{"compound": "hydroxylated (-111) surface of monoclinic ZrO2 with 4.5 bridging OH groups per nm²", "system": "Cl atom (bonded to Si; accepting an H bond from O) of intact adsorbed SiCl4, 0.75 nm⁻² coverage", "method": "HSE06 ΔSCF on r2SCAN+rVV10 geometries", "remark": "its lab check passed, but had no case like this; partly dissociated, with a bond stretched by over 18%; a bond of the surface opens", "Cl 2p3/2 binding energy (referenced to the vacuum level of the adsorbate-free surface, calibrated to one measured line) [eV]": 203.30}
{"compound": "bare β-Si3N4(0001)", "system": "Cl atom (in Cl4Si2; bonded to Si, and to Si of the surface; Cl-Si 2.41 Å, Cl-surface Si 2.15 Å; one of 2 alike) of reacted Si2Cl6 (split into Cl4Si2 (on N and Si) and 2 × Cl (on Si)), coverage 0.67 per nm²", "method": "HSE06 ΔSCF on r2SCAN+rVV10 geometries", "remark": "its lab check passed, but had no case like this; the surface is metastable, as it has a lower form; other products may be lower", "Cl 2p3/2 binding energy (referenced to the vacuum level of the adsorbate-free surface, calibrated to one measured line) [eV]": 205.54}
{"compound": "clean TiN(100) slab", "system": "Cl atom (in Cl3Si; bonded to Si, and to Ti of the surface; one of 4 alike) of the adsorbed product of the step Si2Cl6 → SiCl3* + SiCl3* (SiCl3 = trichlorosilyl), 0.86 nm⁻² coverage", "method": "RPBE ΔSCF on r2SCAN+rVV10 geometries", "remark": "its lab check passed, but had no case like this; the product may have lower forms", "Cl 2p3/2 BE (vs. E_F, one-point calibration to experiment) [eV]": 199.80}
{"compound": "(0001) GaN capped with Al2SiO5", "system": "added Cl atom (bonded to 1 Ga at 2.19 Å and 1 Al at 2.58 Å with an angle of 138°; 0.9 Å into the amorphous Al2SiO5 from the interface at the Ga face (0001) of GaN) at a Ga dangling bond (backed by three N) with added Cl (charge 0; 0.1 Å into the GaN from the interface at the Ga face (0001) of GaN) in a stack", "method": "r2SCAN ΔSCF on HSE06 geometries", "remark": "atoms' shifts narrowly missed their lab check; one small model of the interface; includes a wider rearrangement of the stack", "Cl 2p3/2 BE referenced to the GaN VBM (calibrated to a single experimental peak) [eV]": 197.15}
{"compound": "fluorinated bixbyite Y2O3(111) surface (3.1 bridging F/nm²)", "system": "Cl atom (bonded to 3 Y of the surface) of reacted MoO2Cl2 (split into ClMoO2 (on O and Y) and Cl (on Y)), 0.52 nm⁻² coverage", "method": "r2SCAN ΔSCF on r2SCAN+rVV10 geometries", "remark": "its lab check passed, but had no case like this; other products may be lower", "Cl 2p3/2 binding energy (referenced to the vacuum level of the adsorbate-free surface, calibrated to one measured line) [eV]": 203.07}
{"compound": "bare zinc-blende ZnS(110)", "system": "Cl atom (in Cl3Si; bonded to Si; one of 2 alike) of reacted SiCl4 (split into Cl3Si (on S and Zn) and Cl (on Zn)), coverage 0.82 per nm²", "method": "HSE06 ΔSCF on r2SCAN+rVV10 geometries", "remark": "its lab check passed, but had no case like this; other products may be lower", "Cl 2p3/2 binding energy (referenced to the vacuum level of the adsorbate-free surface, calibrated to one measured line) [eV]": 205.08}
{"compound": "fully H-covered Si(111) (one terminal H per top Si)", "system": "Cl atom (in ClOS; bonded to S) of reacted SOCl2 (split into ClOS (on Si) and Cl (on Si)), 0.87 nm⁻² coverage", "method": "r2SCAN ΔSCF on r2SCAN+rVV10 geometries", "remark": "its lab check passed, but had no case like this; other products may be lower; less sure, as electrons probably drifted into a level that the hole pulls down", "Cl 2p3/2 binding energy (referenced to the vacuum level of the adsorbate-free surface, calibrated to one measured line) [eV]": 204.60}
{"compound": "clean m-HfO2(-111)", "system": "Cl atom (bonded to 2 Hf of the surface) of reacted GeCl4 (split into Cl3Ge (on Hf and O) and Cl (on Hf)), 0.76 nm⁻² coverage", "method": "r2SCAN ΔSCF on r2SCAN+rVV10 geometries", "remark": "its lab check passed, but had no case like this; other products may be lower", "Cl 2p3/2 binding energy (referenced to the vacuum level of the adsorbate-free surface, calibrated to one measured line) [eV]": 203.51}
{"compound": "clean Co(0001) surface", "system": "Cl atom (bonded to Al, and to 2 Co of the surface) of intact adsorbed AlMe2Cl, 1.19 nm⁻² coverage", "method": "r2SCAN ΔSCF on r2SCAN+rVV10 geometries", "remark": "its lab check passed, but had no case like this; partly dissociated, with a bond stretched by over 18%; at best metastable, as a reacted form is lower", "Cl 2p3/2 BE (vs. E_F, one-point calibration to experiment) [eV]": 198.84}
{"compound": "bare 4H-SiC(11-20)", "system": "Cl atom (bonded to Si of the surface) of reacted SiCl4 (split into Cl3Si (on C and Si) and Cl (on Si)), coverage 0.93 per nm²", "method": "HSE06 ΔSCF on r2SCAN+rVV10 geometries", "remark": "its lab check passed, but had no case like this; other products may be lower", "Cl 2p3/2 binding energy (referenced to the vacuum level of the adsorbate-free surface, calibrated to one measured line) [eV]": 204.17}
{"compound": "θ-TaN(0001), with a full layer of NH in the places of the next N", "system": "Cl atom (in ClMoO2; bonded to Mo; accepting 2 H bonds from N) of the adsorbed product of the step N-H* + MoO2Cl2 → N-MoO2Cl* + HCl, 1.12 nm⁻² coverage", "method": "r2SCAN ΔSCF on r2SCAN+rVV10 geometries", "remark": "its lab check passed, but had no case like this; an idealized termination; the program warned about the relaxation's electronic state; the slab is probably too thin, so it may be 0.4 eV off; the product may have lower forms", "Cl 2p3/2 BE (vs. E_F, one-point calibration to experiment) [eV]": 199.06}
{"compound": "OH/H-terminated Ge(100)-(2×1) (one of each per dimer, all OH on the same side of the dimer row)", "system": "Cl atom (bonded to Ge of the surface; accepting an H bond from O) of reacted ZrCl4 (split into Cl3HOZr (with OH from the slab, on O) and Cl (on Ge)), 0.78 nm⁻² coverage", "method": "PBEsol ΔSCF on r2SCAN+rVV10 geometries", "remark": "its lab check passed, but had no case like this; other products may be lower", "Cl 2p3/2 binding energy (referenced to the vacuum level of the adsorbate-free surface, calibrated to one measured line) [eV]": 203.40}
{"compound": "clean Al(111) surface", "system": "Cl atom (in Cl4W; bonded to W; one of 2 alike) of the adsorbed product of the step WCl5 → WCl4* + Cl*, 0.91 nm⁻² coverage", "method": "PBEsol ΔSCF on r2SCAN+rVV10 geometries", "remark": "its lab check passed, but had no case like this; the product may have lower forms", "Cl 2p3/2 BE (vs. E_F, one-point calibration to experiment) [eV]": 198.31}
{"compound": "bare Pt(111)", "system": "Cl atom (bonded to Mo, and to Pt of the surface; Cl-Mo 2.37 Å, Cl-surface Pt 2.53 Å) of intact adsorbed MoO2Cl2, coverage 0.94 per nm²", "method": "PBEsol ΔSCF on r2SCAN+rVV10 geometries", "remark": "its lab check passed, but had no case like this; partly dissociated, with a bond stretched by over 18%", "Cl 2p3/2 BE (vs. E_F, one-point calibration to experiment) [eV]": 198.24}
{"compound": "bare (101) surface of anatase TiO2", "system": "Cl atom (bonded to Mo, and to Ti of the surface; Cl-Mo 2.86 Å, Cl-surface Ti 2.39 Å) of intact adsorbed MoOCl4, 0.86 nm⁻² coverage", "method": "HSE06 ΔSCF on r2SCAN+rVV10 geometries", "remark": "its lab check passed, but had no case like this; partly dissociated, with a bond stretched by over 18%; at best metastable, as a reacted form is lower", "Cl 2p3/2 binding energy (referenced to the vacuum level of the adsorbate-free surface, calibrated to one measured line) [eV]": 203.42}
{"compound": "(101) facet of SiO2 in the α-cristobalite phase capped with 4.9 NH2 per nm²", "system": "Cl atom (in AlCl2; bonded to Al; one of 2 alike) of the adsorbed product of the step N-H* + AlCl3 → N-AlCl2* + HCl, 0.61 nm⁻² coverage", "method": "r2SCAN ΔSCF on r2SCAN+rVV10 geometries", "remark": "its lab check passed, but had no case like this; one of several forms of this termination; the surface is metastable, as it has a lower form; the product may have lower forms", "Cl 2p3/2 binding energy (referenced to the vacuum level of the adsorbate-free surface, calibrated to one measured line) [eV]": 203.37}